Computed values

BaAg2Br8 (#97), +2% strain applied along the [110] axis by SOGGA → strain energy per atom 0.877 meV atom⁻¹, σ_uniaxial (tensile > 0) 0.477 GPa
BaCu2O2 (#141), strained +4.5% in shear between [100] and [001] by PET-OMat-S (machine-learned potential) → strain energy per atom 1.775 meV atom⁻¹, τ 0.794 GPa
InGa3Te2Se2 (#160), (0001) plane strained biaxially by +1%, remaining dimensions unchanged by r2SCAN+D3(BJ) → strain energy per atom 1.779 meV atom⁻¹, mean in-plane stress σ_∥ (positive = tensile) 0.972 GPa
cubic InN, +2.4% strain along the [111] axis, no transverse cell relaxation by GFN1-xTB (tight binding) → strain energy per atom 3.670 meV atom⁻¹, σ_uniaxial (tensile > 0) 2.867 GPa
Ga3AlPAs3 (#156), -2% isotropic strain within the (0001) plane by r2SCAN+D4 → strain energy per atom 10.71 meV atom⁻¹, mean in-plane stress σ_∥ (positive = tensile) -4.055 GPa
Ir4Ni (#166), (0001) plane strained biaxially by -3%, remaining dimensions unchanged by PET-OMat-S (machine-learned potential) → strain energy per atom 66.56 meV atom⁻¹, mean in-plane stress σ_∥ (positive = tensile) -28.05 GPa
BaAg2SnS4 (#23), -2.4% strain applied along the [010] axis by DFT (PBEsol) → strain energy per atom 1.345 meV atom⁻¹, σ_uniaxial (tensile > 0) -0.750 GPa
C54 TiSi2, -0.8% isotropic strain within the (100) plane by PET-OMat-S (machine-learned potential) → strain energy per atom 2.083 meV atom⁻¹, mean in-plane stress σ_∥ (positive = tensile) -2.965 GPa
Si4GeSn3 (#25), +1.6% isotropic strain within the (010) plane by MACE-MPA-0 (machine-learned potential) → strain energy per atom 3.862 meV atom⁻¹, mean in-plane stress σ_∥ (positive = tensile) 1.466 GPa
Sr2AlNbO6 (Fm-3m), +1.5% uniaxial strain along [111] by r2SCAN+D3(BJ)+SOC → strain energy per atom 2.536 meV atom⁻¹, σ_uniaxial (tensile > 0) 4.627 GPa
ZnAl2O4 spinel, -2.25% strain applied along the [111] axis by DFT (PBEsol) → strain energy per atom 5.117 meV atom⁻¹, σ_uniaxial (tensile > 0) -7.652 GPa
orthorhombic LaScO3, +0.8% isotropic strain within the (001) plane by SCAN+rVV10 → strain energy per atom 1.326 meV atom⁻¹, mean in-plane stress σ_∥ (positive = tensile) 2.259 GPa
LaRh2Zn3 (#191), +2% strain applied along the [1-100] axis by PET-MAD-S 1.6 (machine-learned potential) → strain energy per atom 1.219 meV atom⁻¹, σ_uniaxial (tensile > 0) 1.137 GPa
B20 CoSi, +2.4% strain applied along the [110] axis by DFT (PBEsol) → strain energy per atom 5.865 meV atom⁻¹, σ_uniaxial (tensile > 0) 7.296 GPa
MgZnO2 (P3m1), +4.5% uniaxial strain along [0001] by r2SCAN meta-GGA → strain energy per atom 9.722 meV atom⁻¹, σ_uniaxial (tensile > 0) 6.472 GPa
MgTiIrGa (#216), +2% strain along the [111] axis, no transverse cell relaxation by SevenNet-l3i5 (machine-learned potential) → strain energy per atom 4.726 meV atom⁻¹, σ_uniaxial (tensile > 0) 4.896 GPa
Sr3Ti2ZrO9 (#164), +2.4% isotropic strain within the (0001) plane by r2SCAN meta-GGA → strain energy per atom 15.32 meV atom⁻¹, mean in-plane stress σ_∥ (positive = tensile) 7.875 GPa
WO3 (#14), strained +3.6% in shear between [001] and [010] by PET-OMat-S (machine-learned potential) (remark: doubtful) → strain energy per atom 4.287 meV atom⁻¹, τ 2.436 GPa
MgZnCd2Te4 (#8), -1.5% isotropic strain within the (010) plane by PET-MAD-S 1.6 (machine-learned potential) → strain energy per atom 3.059 meV atom⁻¹, mean in-plane stress σ_∥ (positive = tensile) -0.996 GPa
InGaPAs (#156), +1.6% isotropic strain within the (10-10) plane by PET-OMAD-S (machine-learned potential) → strain energy per atom 4.631 meV atom⁻¹, mean in-plane stress σ_∥ (positive = tensile) 1.904 GPa
Ru2RhNiAl4 (#25), -3% strain along the [100] axis, no transverse cell relaxation by MACE-MPA-0 (machine-learned potential) → strain energy per atom 13.03 meV atom⁻¹, σ_uniaxial (tensile > 0) -10.98 GPa
SrMg2Bi2 (I4/mmm), +1% biaxial strain in the (001) plane by SevenNet-l3i5+D3(BJ) (machine-learned potential) → strain energy per atom 0.991 meV atom⁻¹, mean in-plane stress σ_∥ (positive = tensile) 0.508 GPa
PtTe2 (P-3m1), +0.5% uniaxial strain along [11-20] by PET-OMat-S (machine-learned potential) → strain energy per atom 0.220 meV atom⁻¹, σ_uniaxial (tensile > 0) 0.515 GPa
TaNO (C2/m), -2.4% biaxial strain in the (100) plane by r2SCAN meta-GGA → strain energy per atom 17.88 meV atom⁻¹, mean in-plane stress σ_∥ (positive = tensile) -8.814 GPa